Computed values

Calculations on Fe5Ni6Al [Immm, No. 71] (-0.75% uniaxial strain along [001]) with HSE yield a theoretical band gap of 0.00 eV.